DFT results

optB86b-vdW run on bilayer of MoSiGeN4 (N-Ge-N-Mo-N-Si-N from the bottom) on MoSi2N4 in AbBcBbA BcCaCcB stacking, atomic planes listed from the bottom, A/B/C for anions, layers strained to share one in-plane unit cell (remark: not checked against measurements) finished: E_VBM − E_vac (top side) = -4.757 eV, CBM vs. vacuum (top surface) = -3.899 eV
LC-ωPBE-D3(BJ)/SMD//B3LYP-D4 run on breaking of the Al-N bond in a cluster model of AlN, Al(OH)2(H2O)-NH2, on reaction with HF in the aqueous phase, 3 additional explicit water molecules, 1 M etchant, pathway in which the metal first binds the incoming group (remark: this method missed its lab check; the change with temperature is unreliable; the metal has fewer neighbors than in many solids, so may react far more easily than its film; the metal may hold too few waters; ωB97M-V's barriers on metals are below measured ones) finished: log10 of the reaction rate per bond in 1/s from the Eyring equation at 80 °C with 1 M etchant = 7.3
r²SCAN run on WC (tungsten monocarbide) (space group #187), Ta_{W} finished: QTAIM atomic charge q(Ta) = 1.82 e, atomic magnetic moment of tantalum = 0 μB, trace of the relaxation volume tensor = 1.9 Å3, shortest tantalum-carbon distance = 2.23 angstrom, shortest tantalum-tungsten distance = 2.84 angstrom
HSE06 (partly with r2SCAN force constants) + T-matrix and Boltzmann transport run on zinc-blende boron nitride, Zn_{i}, charge q = 0, n_def = 1×10²⁰ cm⁻³ (remark: the same calculation in r2SCAN missed its lab check; from a small supercell, whose images affect the defect strongly) finished: LTC at room temperature with a 20 nm boundary MFP = 48.6 W/m·K, LTC at room temperature with a 100 nm boundary MFP = 97.4 W/m·K, LTC at room temperature with a 1000 nm boundary MFP = 142 W/m·K
r2SCAN+rVV10 run on Mo(110), with half a layer of O in threefold hollows (2×1), C atom (in C11H19O2; bonded to O and 2 C; one of 2 alike) of reacted 2,2,6,6-tetramethyl-3,5-heptanedione (enol) (split into C11H19O2 (on Mo) and H (on O)), coverage 0.55 per nm² (remark: other products may be lower) finished: bond length d(C-O) = 1.30 angstrom, lower end of the C–C bond-length range = 1.39 angstrom, longest C–C bond length = 1.53 angstrom, Δz above the uppermost heavy atom of the adsorbate-free surface = 1.9 angstrom
DD-r2SCAN run on α-aluminium oxide (space group #167), V_{O}–Y_{Al} center, spin state with total moment 1 μB for defect charge +3 and 0 μB for defect charge +2 finished: (3+/2+) triple donor level above the valence band = 1.35 eV, (3+/2+) triple donor level below the conduction band = 8.80 eV
r2SCAN+rVV10 run on (10-10) surface of GaN, capped with one NH2 per top-layer Ga and one H per top-layer N, after uptake of 1.0 HCl per nm², simulation cell with a 0.99 nm² cross-section parallel to the surface finished: VBM of the upper half of the slab vs. vacuum = -5.96 eV, lowest unoccupied eigenvalue of the upper half of the slab, aligned to the vacuum level = -3.28 eV
rev-vdW-DF2 run on otherwise H-covered Si(001)-2×1, band of the Si-H stretch of SiH3 bonded to Si (mixed with the Si-H stretch of SiH3 bonded to C; one mode per cell) at the reacting site after the step Si2H6(g) → SiH3* + SiH3* (at the two atoms of one dimer (bare Si and bare C)), 2.4 nm² cell (remark: the product may have lower forms) finished: mean length of the bonds involved in the stretch = 1.497 angstrom
LAK + Landauer transport run on Zn on the Al site at the Σ3 (111)[1-10] symmetric tilt grain boundary of CsCl-type RuAl, 3.24 solutes per nm² of boundary (remark: the same calculation in r2SCAN missed its lab check on pure metals' clean boundaries; may not be converged) finished: Δγ_GB (specific resistance change from the clean GB) = -0.090 fΩ m², resistance–area product (RA) = 1.44 fΩ m², R̄ = 66.6 %, Landauer–Büttiker conductance per unit area = 0.4625 ×10¹⁵ S/m²
ωB97X-D3(BJ) run on the gas-phase protolysis Ni(tmeda)Cl2 + HN(CH3)2 → Ni(N(CH3)2)(tmeda)Cl + HCl, tmeda: tetramethylethylenediamine finished: Ni-N distance (new bond, first product) = 1.86 angstrom, Mayer bond order of the first product's new nickel–nitrogen bond = 0.90, Hirshfeld atomic charge of nickel in product 1 = 0.25 e, length of the newly formed H–Cl bond in the second product = 1.28 angstrom, H–Cl Mayer bond order in the second product (new bond) = 0.99
PBEsol ΔSCF on HSE06 geometries run on amorphous Al2O3/amorphous InGaZnO4 heterostructure, O atom (bonded to 2 Ga at 1.78 to 1.95 Å and 1 Al at 1.94 Å; 3.9 Å from the defect's centre; 0.8 Å into the amorphous InGaZnO4 from the interface) at an O vacancy with added 2 H (charge +2; 1.7 Å into the amorphous InGaZnO4 from the interface) in a stack (remark: atoms' shifts narrowly missed their lab check; one small model of the interface) finished: ΔBE (O 1s, same atom, with defect minus without) = 0.87 eV, initial-state O 1s binding energy shift relative to the same atom in the defect-free structure = 0.94 eV, final-state component of the O 1s CLS vs. the same atom in the defect-free cell = -0.07 eV
HSE06 run on O-decorated regular Ge-Ge bond near the Ge(001)/nitrided GeO2 interface, 1.1 angstroms inside the germanium from interface 2 (remark: one site in one model; one charge is only metastable; the defect moves or rebonds away from this site; this method missed its lab check) finished: thermodynamic charge-state transition energy (+1/0) from the top of the germanium valence band = -1.24 eV
TASK on r2SCAN geometries run on V-doped SiGe (F-43m, 6.25% of Si sites substituted, 1.5×10²¹ cm⁻³), neutral dopants arranged periodically in an ordered alloy, fixed undoped r2SCAN cell, without spin-orbit interaction (remark: not checked against measurements) finished: E_V − E_F (undoped host with the same number of holes in jellium) = 0.499 eV
HSE06 on r2SCAN geometries run on a-InZnO (In:Zn = 1:2), In atom (bonded to 6 O; to 5 O without the defect; 2.49 Å from the defect) at interstitial H (charge +1; as a hydroxyl; nearest metals In at 2.5 Å, In at 2.5 Å, In at 2.6 Å, In at 2.7 Å and In at 3.5 Å) (remark: such values missed their lab check, which had only other elements; a learned potential made the glass; includes a lasting rearrangement of the glass) finished: ¹¹⁵In quadrupolar coupling constant C_Q = -195 MHz
HSE06 + one-dimensional multiphonon theory run on zinc-blende InP (space group F-43m), Mo on In's site, net spin 2 μB at charge +1 and 1 μB at charge 0 (remark: other routes probably dominate; such values missed their lab check badly, and real capture can be far faster) finished: direct multiphonon electron capture cross-section at room temperature, charge state +1 = 7.2e-21 cm², direct multiphonon electron capture cross-section at 150 K, charge state +1 = 3.4e-21 cm², direct multiphonon electron capture cross-section at 450 K, charge state +1 = 1.1e-20 cm², electron capture coefficient C_n at room temperature by direct multiphonon capture, initial charge state +1 = 2.9e-13 cm³/s, E_a of the electron capture cross section around 300 K, defect initially in charge state +1 = 0.03 eV
HSE06-D3(BJ)//r2SCAN+rVV10 run on H-terminated Ge(111) (one H per surface Ge atom), etch step (*Ge)GeH2F → *GeH + GeHF(g) (GeHF leaving), computational cell spanning 1.25 nm² in the surface plane (remark: r2SCAN+rVV10 missed its lab check on barriers) finished: activation energy barrier = 1.71 eV, max(E_later − E_earlier) over all pairs of states on the reaction pathway, desorption included = 1.84 eV